1. SnSi11 (P31m), neutral silicon monovacancy (site 5 of 5), 36-atom cell, Si-rich: optPBE-vdW (remark: doubtful: it includes the strain energy of another functional's geometry) formation energy E_f 3.10 eV
2. SrCu2Al3 (Cmcm), neutral copper interstitial, 24-atom cell, from the pure elements: HSE06 (remark: doubtful: it includes the strain energy of another functional's geometry) formation energy E_f 1.65 eV
3. Ti2WTa2C5 (R3m), neutral carbon interstitial, 40-atom cell, from the pure elements: r²SCAN+SOC (remark: doubtful: it includes the strain energy of another functional's geometry) formation energy E_f 5.18 eV
4. Mg3Zn4O7 (Imm2), neutral oxygen monovacancy (site 3 of 4), 28-atom cell, from the pure elements: MS1 (remark: doubtful: it includes the strain energy of another functional's geometry) formation energy E_f 4.29 eV
5. La3ZnO6 (Cmc21), neutral antisite zinc on the lanthanum sublattice (site 1 of 2), 40-atom cell, from the pure elements: r²SCAN+SOC (remark: doubtful: it includes the strain energy of another functional's geometry) formation energy E_f 9.23 eV
6. Mn4GeS8 (R-3m), neutral nitrogen interstitial defect, 26-atom cell, from the pure elements: r²SCAN formation energy E_f 2.69 eV
7. Ba2YZrO6 (C2/m), neutral oxygen monovacancy (4-fold site), 30-atom cell, from the pure elements: r²SCAN formation energy E_f -0.32 eV
8. Zr2WMoS8 (Pm), neutral sulfur monovacancy (site 6 of 8), 24-atom cell, from the pure elements: HSE06+D3(BJ) (remark: doubtful: it includes the strain energy of another functional's geometry) formation energy E_f 2.67 eV
9. YGa6 (P4/nbm), neutral Ga interstitial, 28-atom cell, Ga-rich: r²SCAN (remark: doubtful) formation energy E_f 0.95 eV
10. Ga2Al4N3P3 (P3m1), neutral gallium monovacancy (3-fold site), 48-atom cell, from the pure elements: PBEsol+D3(BJ) (remark: doubtful: it includes the strain energy of another functional's geometry) formation energy E_f 4.81 eV
11. CsCdTlCl6 (P312), neutral Kr interstitial, 27-atom cell, from the pure elements: r²SCAN formation energy E_f 0.37 eV
12. MnBi2Se4 (I41/amd), neutral hydrogen interstitial defect, 28-atom cell, from the pure elements: PBEsol formation energy E_f 0.59 eV
13. La2Ir4CuSi3 (P-4m2), neutral Ir vacancy (site 1 of 3), 30-atom cell, from the pure elements: r²SCAN formation energy E_f 2.82 eV
14. Mg2Hf2Ti (I4/mmm), neutral hydrogen interstitial defect, 25-atom cell, from the pure elements: r²SCAN+SOC (remark: doubtful: it includes the strain energy of another functional's geometry) formation energy E_f -0.71 eV
15. Fe5Ni6Si (C2/m), neutral iron monovacancy (next to 3 Fe, 8 Ni and 1 Si), 24-atom cell, from the pure elements: PET-OMat-S (machine-learned potential) formation energy E_f 1.54 eV
16. PtPd2Te6 (P-3m1), neutral oxygen interstitial defect, 36-atom cell, from the pure elements: HSE06 (remark: doubtful: it includes the strain energy of another functional's geometry) formation energy E_f 0.13 eV